The (010) surface plane of zinc monoxide (Pbca) (9.6 Å slab) was studied in HSEsol, where its calculated smallest direct gap equals 2.836 eV. Experimentally, bulk ZnO (wurtzite, P63mc) has a band gap of 3.44 eV (low temperature).

Within mBEEF, the (100) surface plane of MgPbS2 (C2/m) (22.5 Å slab) is found to have a calculated smallest direct gap of 1.984 eV.

A 2D sheet of γ-palladium dichloride (2 layers thick) was studied in HSE06, where its calculated smallest direct gap equals 2.506 eV and its hole mass (harmonic mean over directions) equals 1.278 m_e.

Within HSE06+D3, a 2D sheet of Sb2AsS2 (C2/m) (3 layers thick) is found to have a calculated smallest direct gap of 1.246 eV.

Within LDA, the (010) surface plane of Bi3AsTe3 (P2_1/m) (4.3 Å slab) is found to have a calculated smallest direct gap of 0.396 eV.

The (001) surface of RbSb (P212121) (12.7 Å film) was studied in HSE06, where its calculated smallest direct gap equals 1.325 eV. In the lab, bulk RbSb (P212121) shows a band gap of 0.88 eV.

The (100) surface plane of ordered In0.8Ga0.2P (I-4m2) (4.1 Å slab) was studied in r2SCAN, where its calculated smallest direct gap equals 1.752 eV. In experiments on bulk In0.8Ga0.2P (alloy, F-43m), the band gap is 1.54 eV (single crystal, 300 K, direct, absorption).

The (010) surface plane of K2Li2HfSe4 (C2/m) (4.0 Å slab) was studied in HSE06, where its calculated smallest direct gap equals 3.467 eV.